DFT results

r2SCAN+rVV10 predicts that Ag<sub>2</sub>ICl<sub>4</sub> (C2/m, no. 12) has a silver 4d occupation number per atom of 9.7, a centroid of the occupied Ag 4d PDOS (E<sub>F</sub> = 0) of -2.44 eV, an iodine 5p occupation number per atom of 4.6, a centroid of the occupied I 5p PDOS (E<sub>F</sub> = 0) of -2.29 eV, a chlorine 3p occupation number per atom of 5.5 and a centroid of the occupied Cl 3p PDOS (E<sub>F</sub> = 0) of -2.78 eV.
r2SCAN+rVV10 gives LiSnN (C2/m, no. 12) a tin 5s occupation number per atom of 1.4, a centroid of the occupied Sn 5s PDOS (E<sub>F</sub> = 0) of -6.30 eV, a tin 5p occupation number per atom of 1.7, a centroid of the occupied Sn 5p PDOS (E<sub>F</sub> = 0) of -3.24 eV, a nitrogen 2p occupation number per atom of 4.4 and a centroid of the occupied N 2p PDOS (E<sub>F</sub> = 0) of -3.17 eV.